Calculated properties

Within DFT (PBEsol), the AsP (11-20) surface (R3m, rhombohedral) (film thickness 21.8 Å) is found to have a surface energy σ of 0.8 J/m^2.

A neutral Sn vacancy (Vac_Sn) in VSnO4 (Cmmm, orthorhombic) (relative to the pure elements, supercell of 24 atoms) was studied in DFT (PBEsol), where its ΔEf equals 3.3 eV.

Within HSE06 hybrid DFT, chromium(III) oxide chloride (Pmmn, orthorhombic) is found to have a net spin moment of 1.0 μB per atom.

Within DFT (PBE), a neutral Sc vacancy (VSc) (site 3 of 3) in YSc3O6 (R3, rhombohedral) (40-atom supercell) is found to have a total magnetization of the cell of 2.998 μ_B and a largest atomic spin magnetic moment of 0.447 μ_B.